First-principles data

cubic Be₂C in Fm3̄m, +2.4% biaxial strain parallel to (110), zero out-of-plane strain by DFT (LDA) → calculated smallest valence-to-conduction band gap at the same k-point 3.648 eV